DFT results

When a (101) film of CoAu5 (about 11 Å thick ({331} on the underlying cubic axes)) is calculated with HSE12, the density of states N(E) averaged over approximately EF ± 0.2 eV is 0.248 states/eV per atom, the degree of spin polarisation around EF is -3.07 % and the maximum local spin moment is 2.476 μB.
When a neutral Ti vacancy (13-fold site) in Ti5Mo (P-1) (36-atom cell, Mo-rich) is calculated with SevenNet-l3i5 (machine-learned potential), the ΔEf is 1.5 eV.
We ran HSE06 on the (112̄0) surface of CoPtNiAl (R3m) (6.7 Å thick) and found that its density of states N(E) averaged over approximately EF ± 0.2 eV is 0.216 states/eV per atom, its degree of spin polarisation around EF is -3.80 % and its maximum local spin moment is 2.049 μB.
We ran HSE06 on the (010) surface of VAu (P2₁/m) (8.2 Å thick) and found that its calculated band gap is 0.0 eV.